Simulation summary

Task: estimate the r2SCAN meta-GGA result for an ordered alloy with B on 1 of 16 Si sites in Si in Fd-3m (neutral Si15B cell of symmetry F-43m, in shear on (111) along [11-2], other stresses relaxed).
Answer: shear stress (true) at 21% applied shear strain 8.55 GPa, shear stress (true) at 24.5% applied shear strain 9.01 GPa, shear stress (true) at 28% applied shear strain 9.20 GPa, shear stress (true) at 31.5% applied shear strain 9.51 GPa, shear stress (true) at 35% applied shear strain 9.64 GPa and shear stress (true) at 38.5% applied shear strain 9.45 GPa

Q: What does DFT (PBEsol) give for BaTiO3 in #99 (tetragonal perovskite structure, in shear on (010) along [001], other stresses relaxed) (remark: in r2SCAN the structure is unstable, or nearly so, even before it's strained)?
A: The shear stress (true) at 1.4% applied shear strain is 1.10 GPa, the shear stress (true) at 1.92% applied shear strain is 1.65 GPa, the shear stress (true) at 2.4% applied shear strain is 2.21 GPa, the shear stress (true) at 3.5% applied shear strain is 3.28 GPa, the shear stress (true) at 7% applied shear strain is 6.58 GPa and the shear stress (true) at 10.5% applied shear strain is 9.15 GPa.

Task: estimate the RPBE result for Al in #225 (constant hydrostatic P = −2 GPa, (111)[11-2] shear, other σij relaxed, stress and strain referenced to the state under P alone).
Answer: shear stress (true) at 1.4% applied shear strain 0.32 GPa, shear stress (true) at 3.5% applied shear strain 0.77 GPa, shear stress (true) at 7% applied shear strain 1.50 GPa, shear stress (true) at 10.5% applied shear strain 2.02 GPa and shear stress (true) at 14% applied shear strain 2.39 GPa

Q: What does RPBE give for MgO in #225 (sheared along [11-2] on (111), cell otherwise free to relax) (remark: past the first instability in r2SCAN)?
A: The shear stress (true) at 42% applied shear strain is 22.4 GPa, the shear stress (true) at 45.5% applied shear strain is 22.1 GPa and the shear stress (true) at 49% applied shear strain is 21.6 GPa.

Task: estimate the r2SCAN meta-GGA result for Cu in #225 (sheared along [1-10] on (110), cell otherwise free to relax).
Answer: shear stress (true) at 15.8% applied shear strain 2.44 GPa and shear stress (true) at 17.5% applied shear strain 2.31 GPa

Task: estimate the RPBE result for an ordered alloy formed by replacing 1 out of every 6 Ga atoms with In in GaN in #186 (WZ structure, P31m Ga5InN6 cell, charge state q = 0, (10-10)[-12-10] shear loading, other σij = 0).
Answer: shear stress (true) at 21% applied shear strain 14.8 GPa, shear stress (true) at 24.5% applied shear strain 15.8 GPa, shear stress (true) at 28% applied shear strain 16.1 GPa and shear stress (true) at 31.5% applied shear strain 15.8 GPa

Q: What does RPBE give for SrTiO3 in #221 (cubic perovskite phase, pure shear stress on the (001) plane in the [100] direction) (remark: in r2SCAN the structure is unstable, or nearly so, even before it's strained)?
A: The shear stress (true) at 1.4% applied shear strain is 1.48 GPa, the shear stress (true) at 3.5% applied shear strain is 3.72 GPa, the shear stress (true) at 7% applied shear strain is 7.46 GPa, the shear stress (true) at 10.5% applied shear strain is 11.2 GPa, the shear stress (true) at 14% applied shear strain is 15.0 GPa and the shear stress (true) at 17.5% applied shear strain is 18.7 GPa.

Q: What does DFT (PBEsol) give for Ta in #229 (sheared along [11-1] on (112), cell otherwise free to relax)?
A: The shear stress (true) at 1.4% applied shear strain is 0.88 GPa, the shear stress (true) at 3.5% applied shear strain is 2.18 GPa, the shear stress (true) at 7% applied shear strain is 4.20 GPa, the shear stress (true) at 8.8% applied shear strain is 4.79 GPa, the shear stress (true) at 9.6% applied shear strain is 4.91 GPa and the shear stress (true) at 10.5% applied shear strain is 4.98 GPa.